First-principles data

formula	symmetry	case	method	result
BrF<sub>2</sub>HgRb	P2<sub>1</sub>/m, No. 11	(010)-oriented surface, film 7.3 angstroms in thickness	DFT (r2SCAN)	mean distance to the nearest neighbour 2.337 Å; distance between the film's outermost nuclei 5.078 Å; shortest distance between two atoms 2.123 Å
C<sub>4</sub>NbTa<sub>4</sub>	I4/m, No. 87	(001)-oriented surface, film 8.9 angstroms in thickness	DFT (r2SCAN)	mean distance to the nearest neighbour 2.134 Å; distance between the film's outermost nuclei 6.900 Å; shortest distance between two atoms 2.096 Å
F<sub>6</sub>K<sub>2</sub>NaRh	Fm-3m, No. 225	(110)-oriented surface, film 11.8 angstroms in thickness	hybrid DFT (HSE06)	mean distance to the nearest neighbour 2.148 Å; distance between the film's outermost nuclei 11.35 Å; shortest distance between two atoms 1.937 Å
Ca<sub>2</sub>Pd<sub>6</sub>Sb<sub>3</sub>	P-62m, No. 189	(10-10)-oriented surface, film 19.7 angstroms in thickness	DFT (r2SCAN)	mean distance to the nearest neighbour 2.666 Å; distance between the film's outermost nuclei 18.77 Å; shortest distance between two atoms 2.513 Å
AgAuInPd	I-4m2, No. 119	(100)-oriented surface, film 6.2 angstroms in thickness	DFT (r2SCAN)	mean distance to the nearest neighbour 2.798 Å; distance between the film's outermost nuclei 4.514 Å; shortest distance between two atoms 2.734 Å
AuGaZr	-	(110) surface slab, ca. 13 Å thick, outermost gallium exchanged for thallium	DFT (PBEsol)	mean distance to the nearest neighbour 2.704 Å; height between the outermost atoms 12.36 Å; distance from a replaced site to the nearest atom of the rest of the film 2.931 Å
HfPt8	I4/mmm	(100) surface, 8.4 Å film	DFT (r2SCAN)	mean distance to the nearest neighbour 2.730 Å; distance between the film's outermost nuclei 7.013 Å; shortest distance between two atoms 2.716 Å
MgHgS2	Cm	(010) surface, 8.2 Å film	hybrid DFT (HSE06)	mean distance to the nearest neighbour 2.421 Å; distance between the film's outermost nuclei 6.620 Å; shortest distance between two atoms 2.373 Å
MgLa2Pt2Al3	Cm	(010) surface, 10.8 Å film	DFT (r2SCAN)	mean distance to the nearest neighbour 2.676 Å; distance between the film's outermost nuclei 8.971 Å; shortest distance between two atoms 2.477 Å
MnRuTa<sub>2</sub>	P4/mmm, No. 123	(110)-oriented surface, film 6.5 angstroms in thickness	DFT (PBEsol)	mean distance to the nearest neighbour 2.587 Å; distance between the film's outermost nuclei 4.362 Å; shortest distance between two atoms 2.487 Å
CuLa<sub>2</sub>NiPd	P2<sub>1</sub>/m, No. 11	(110)-oriented surface, film 14.1 angstroms in thickness	DFT (PBEsol)	mean distance to the nearest neighbour 2.644 Å; distance between the film's outermost nuclei 13.05 Å; shortest distance between two atoms 2.467 Å
MgPdY	-	(001) surface slab, thickness t ≈ 13 Å (ordered-cell indices), Yb substitution at the outermost Y sites	DFT (PBEsol)	mean distance to the nearest neighbour 2.746 Å; height between the outermost atoms 11.36 Å; distance from a replaced site to the nearest atom of the rest of the film 2.832 Å
AgBiSr	R-3m, No. 166	(11-20)-oriented surface, film 5.0 angstroms in thickness	DFT (PBEsol)	mean distance to the nearest neighbour 2.973 Å; distance between the film's outermost nuclei 2.892 Å; shortest distance between two atoms 2.926 Å
Zn5STe4	Imm2	(100) surface, 4.2 Å film	hybrid DFT (HSE06)	mean distance to the nearest neighbour 2.458 Å; distance between the film's outermost nuclei 3.041 Å; shortest distance between two atoms 2.261 Å
GeSi<sub>5</sub>Ta<sub>3</sub>	C2, No. 5	(001)-oriented surface, film 13.2 angstroms in thickness	DFT (r2SCAN)	mean distance to the nearest neighbour 2.540 Å; distance between the film's outermost nuclei 11.62 Å; shortest distance between two atoms 2.441 Å
Cs2OsCl5Br	I4mm	(100) surface, 7.3 Å film	DFT (r2SCAN)	mean distance to the nearest neighbour 2.628 Å; distance between the film's outermost nuclei 6.860 Å; shortest distance between two atoms 2.319 Å